[r2SCANh] Ga26SnN27 (space group Fm-3m): density ρ = 7.50 g/cm3, energy relative to the most stable decomposition products = 496 meV atom⁻¹
[r2SCAN] Mg2Ir (space group I4/mmm): calculated bandgap = 0.00 eV
[r2SCAN+U] NaSrFeF6 (space group P212121), (120) surface: surface energy = 0.49 J m-2
[HSE06] TaOI2 (space group #12): calculated Eg (direct) = 1.85 eV
[r2SCAN] La31Sc (space group #221): bulk elastic modulus = 19 GPa
[r2SCAN] FeCoSn4 (space group #97): largest local moment = 2.53 μB, Js = 0.00 T, absolute DOS spin polarization at EF = 0.00 %, energy of the lowest non-ferromagnetic order relative to the ferromagnetic state = -7 meV per magnetic atom
[r2SCAN+rVV10] Y2Cu2Ag (space group #65): magnetic moment per atom = 0.00 Bohr magnetons per atom
[B3LYP] Mg26NiSe27 (space group #225) (remark: the magnetic order is undecided): magnetic moment per atom = 0.04 Bohr magnetons per atom
[r2SCAN] LaCu (space group #63), (010) surface plane: work function Φ = 2.58 eV
[r2SCAN] Ta2N3 (space group P21/m), (101) surface: surface energy = 1.84 J m-2
[the study of doping limits (r2SCAN+rVV10, against HSE06's band edges)] CuZn3InS5 (space group #1): CBM energy minus n-type Fermi-level pinning energy = 0.75 eV, p-type Fermi level limit above Ev = 0.49 eV, larger of the n-type and p-type doping limits = 0.75 eV
[r2SCAN] Ca3Au2Pb3 (space group #189): bulk elastic modulus = 45 GPa